Simulation summary

Calculations on Lu3Ca3As2PS3 [Cm] with r2SCAN+D3(BJ) yield an E_form of -2.08 eV/atom.

With HISS, we obtain for AuAg5La4 [Amm2] an electronic DOS in a window of about ±0.2 eV centered on the Fermi energy of 0.673 states/eV per atom.

Calculations on Y2LaO4 [Cmcm] with SevenNet-0 (machine-learned potential) (remark: without LO-TO splitting) yield a top zone-centre optical mode of 382 cm^-1.

Calculations on TiSiO4 [F-43m] with DSH yield a computed E_g (direct) of 9.452 eV.

With r2SCAN+D3(BJ), we obtain for La2PbI2 [R-3m] a mean atomic volume of 40.6 Å3/atom.

With DFT-PBEsol, we obtain for CuScBaSe3 [Cmcm] (uniaxial strain ε = -1.5% along [100]) a computed E_g (direct) of 0.707 eV.

With hybrid DFT (HSE06), we obtain for Co2NbMoSi4 [P-4m2] a computed band-gap energy of 0.00 eV.

Calculations on KSnS2 [R-3m] with DFT-PBEsol yield an electronic DOS in a window of about ±0.2 eV centered on the Fermi energy of 0.792 states/eV per atom, an average Fermi velocity of 2.363 10⁵ m/s, an isotropic shear modulus μ (Hill approximation) of 16.05 GPa, a Hill-averaged Young's modulus of 42.46 GPa, an elastic stiffness constant C11 of 56.73 GPa and an elastic stiffness constant C12 of 28.14 GPa.

Calculations on Ni8AuPdSn2 [P3m1] with DFT-PBEsol yield a mean atomic volume of 12.8 Å3/atom.

Calculations on ordered Hg0.2Mg0.8S [I-4] (uniaxial strain ε = +3% along [110]) with DFT-PBEsol yield an electron band mass of 0.25 mₑ.

With rMS-RPBEl, we obtain for Hf4Si5Ge3 [Cm] (remark: doubtful: it includes the strain energy of another functional's geometry) an E_form of -0.51 eV/atom.

Calculations on hexaiodobenzene (C6I6) with DFT (LDA) yield a harmonic average of the effective mass of holes over crystal directions of 2.736 mₑ.